DFT results

We ran r2SCAN+rVV10 on SrPtCl6 (space group R-3m, rhombohedral) and found that its E_above_hull is 68 meV atom⁻¹, its cohesive energy is 3.48 eV atom⁻¹, its density is 4.09 g/cc and its E_form (SOC) is -1.490 eV atom⁻¹.
When PbHfS3 (space group Pnma, orthorhombic) is calculated with DFT-r2SCAN, the average net Bader charge per Pb atom is 1.09 e, the average net Bader charge per Hf atom is 2.26 e and the average net Bader charge per S atom is -1.12 e.
We ran DFT-r2SCAN on CaAl2S4 (space group Cccm) and found that its hole mass along the b-axis is 0.53 m0, its c-axis hole mass mh,c is 1.2 m0 and its hole effective mass along [100] is 1.6 m0.
When C15H14Cl2FNO3 (space group P-1, triclinic) is calculated with r2SCAN + spin-orbit coupling, the valence-band spin splitting is 0.00 meV, the valence-band spin-splitting constant is 0.00 eV Å, the SOC-induced conduction-band spin splitting is 0.00 meV and the CB spin-splitting coefficient α is 0.00 eV Å.
We ran DFT-r2SCAN on clathrate-I Na4Si23 and found that its shear modulus G is 50.8 GPa, its Young's modulus is 127 GPa, its Poisson ratio is 0.25, its density is 2.31 g/cc, its bulk modulus −V(∂P/∂V) is 83.8 GPa and its elastic anisotropy index Aᵁ is 0.06. Experimentally, it has a density of 2.316 g/cm³ (type I clathrate, powder, X-ray density from lattice constant, X-ray diffraction).
We ran DFT-r2SCAN on Ta2Ru5GaB2 (space group P4/mbm) and found that its L* is 77, its redness (a*) is -1, its CIELAB b* is 1 and its C* value in CIELAB color space is 1.
When RbGdMnTe3 (space group Cmcm, orthorhombic) is calculated with r2SCAN+rVV10 shifted to the HSE06 gap, the static refractive index n(0) is 2.53, the optical dielectric constant is 6.39, the real part of the complex refractive index at 589 nm is 2.88, the long-wavelength birefringence is 0.217, the birefringence at 589 nm is 0.425 and the E_onset (direct absorption, α = 1/μm) is 2.45 eV.
When Sc3Pd2Al7 (space group R-3m, rhombohedral) is calculated with DFT-r2SCAN, the reflectance at 450 nm is 51 %, the reflectance at 550 nm is 52 %, the reflectance at 633 nm is 52 % and the reflectance at 650 nm is 52 %.
We ran DFT-HSE06 on LuPdAs (space group P-62m, hexagonal) and found that its computed energy band gap is 0.00 eV.
We ran DFT-r2SCAN on Y2Cu4Ga3Ge (space group P-4m2, tetragonal) and found that its Cu–Ga nearest-neighbor distance is 2.37 Å, its Cu–Ge nearest-neighbor distance is 2.45 Å and its Y–Ga nearest-neighbor distance is 3.13 Å.
When CdCl2·H2O (space group Cmcm, orthorhombic) is calculated with r2SCAN+rVV10, the mean atoms-in-molecules (AIM) basin volume for Cd is 15.8 Å3, the mean atoms-in-molecules (AIM) basin volume for O is 17.3 Å3, the mean atoms-in-molecules (AIM) basin volume for H is 2.2 Å3 and the mean atoms-in-molecules (AIM) basin volume for Cl is 29.5 Å3.
We ran DFT-r2SCAN on Pd14AgZn (space group Amm2, orthorhombic) and found that its net magnetic moment μ is 0.25 μB/atom.
We ran DFT-r2SCAN on CaPdCu4 (space group F-43m, cubic) and found that its L* is 80, its redness (a*) is 2, its CIELAB b* is 1 and its C* value in CIELAB color space is 3.
When Ag7Zn2Sn2 (space group Cm, monoclinic) is calculated with DFT-r2SCAN, the formation enthalpy is 0.06 eV atom⁻¹.
We ran r2SCAN+rVV10 on CsHgBr2F (space group P2_1/m, monoclinic) and found that its number of electrons in occupied 2p states per F atom is 5.7 and its occupied F 2p band center relative to the valence band maximum is -2.54 eV.
When Ca2Rh2Sb (space group C2/c) is calculated with DFT-r2SCAN, the mean atoms-in-molecules (AIM) basin volume for Ca is 14.1 Å3, the mean atoms-in-molecules (AIM) basin volume for Rh is 26.3 Å3 and the mean atoms-in-molecules (AIM) basin volume for Sb is 28.6 Å3.
When MgVRu2 (space group P4/mmm, tetragonal) is calculated with DFT-r2SCAN, the elastic constant C11 is 352 GPa, the elastic constant C12 is 129 GPa, the elastic constant C13 is 114 GPa, the elastic constant C33 is 234 GPa, the elastic constant C44 is 78.5 GPa and the elastic constant C66 is 98.0 GPa.
We ran DFT-r2SCAN on La4Cd3In (space group R-3m) and found that its La–Cd nearest-neighbor distance is 3.38 Å and its La–In nearest-neighbor distance is 3.42 Å.
When Tl2InGaBr4 (space group P2/m) is calculated with r2SCAN+rVV10 shifted to the HSE06 gap, the refractive index at 589 nm for light polarized at 12° to a is 2.57, the 589 nm refractive index for polarization 31° off the c-axis is 2.58 and the index of refraction for b-polarized light (589 nm) is 2.58.
When C32H26O6 (space group P-1, triclinic) is calculated with r2SCAN+rVV10, the electron density-of-states effective mass is 2.7 m0, the NC (300 K) is 1.1e+20 cm^-3, the energy of the next conduction band above the lowest one is 0.21 eV, the effective hole mass is 5.0 m0, the mdh* is 5.8 m0 and the effective density of states in the valence band at 300 K is 3.5e+20 cm^-3.
When Mg12IrIn6 (space group R-3, rhombohedral) is calculated with DFT-r2SCAN, the formation enthalpy is -0.11 eV atom⁻¹.
When InGeTaO6 (space group P-31c) is calculated with DFT-r2SCAN, the mh (∥ ab) is 6.9 m0 and the c-axis hole mass mh,c is 1.7 m0.
When Ba3In2Sn2 (space group Immm, orthorhombic) is calculated with DFT-r2SCAN, the DOS at the Fermi level is 0.35 per eV per atom.
When Mn2VSn (space group Fm-3m, cubic) is calculated with DFT-r2SCAN, the net magnetic moment μ is 1.25 μB/atom.
We ran r2SCAN+U shifted to the HSE06 gap on Li4Nb3V3Sb2O16 (space group Cm, monoclinic) and found that its computed onset–gap separation (E_onset − E_gap) is 0.10 eV, its E_onset (direct absorption, α = 10/μm) is 3.00 eV, its absorption coefficient at 589 nm from direct transitions is 1.9 per μm and its photovoltaic efficiency limit of a 0.5 μm film from direct optical transitions is 24.5 %.
When KLi3PbO4 (space group P-1, triclinic) is calculated with DFT-r2SCAN, the shear modulus G is 36.5 GPa, the Young's modulus is 92.9 GPa, the Poisson ratio is 0.27, the density is 4.97 g/cc, the bulk modulus −V(∂P/∂V) is 66.0 GPa and the elastic anisotropy index Aᵁ is 0.34.
When Ni6RhZn (space group P4/mmm, tetragonal) is calculated with DFT-r2SCAN, the average volume per atom is 11.3 Å³/atom.
We ran DFT-r2SCAN on Pd4AgGa (space group Cmmm, orthorhombic) and found that its Re(ε) at 633 nm is -9.0 and its imaginary part of the dielectric constant at a wavelength of 633 nm is 16.
We ran DFT-r2SCAN on ScCoRuIn (space group F-43m, cubic) and found that its Drude plasma frequency is 2.81 eV, its rms Fermi velocity ⟨v_F²⟩^(1/2) is 2.51 ×10⁵ m/s and its λ × ρ0 is 17.7 ×10⁻¹⁶ Ω m².
We ran DFT-r2SCAN on CsTlAg2F6 (space group R3, rhombohedral) and found that its number of electrons in occupied 5p states per Cs atom is 5.9, its occupied Cs 5p band center relative to the valence band maximum is -6.74 eV, its number of electrons in occupied 6s states per Tl atom is 0.7, its occupied Tl 6s band center relative to the valence band maximum is -6.55 eV, its number of electrons in occupied 6p states per Tl atom is 0.5 and its occupied Tl 6p band center relative to the valence band maximum is -4.53 eV.
When Ba3Rh3In2 (space group Pnma) is calculated with DFT-r2SCAN, the indium electric field gradient (Vzz) is -12.1 ×10²¹ V/m², the EFG asymmetry parameter η at the In site is 0.91, the magnitude of e²qQ/h at the In site is 226 MHz and the position of the highest-frequency peak in the indium NQR spectrum is 34.9 MHz.
We ran DFT-r2SCAN on Zr5PdSb3 (space group P6_3/mcm, hexagonal) and found that its volume-normalized absorption cross section of a small nanosphere in water (400–700 nm) is 15 μm²/μm³ and its volume-normalized absorption cross section of a small nanosphere in water (700–1350 nm) is 5.5 μm²/μm³.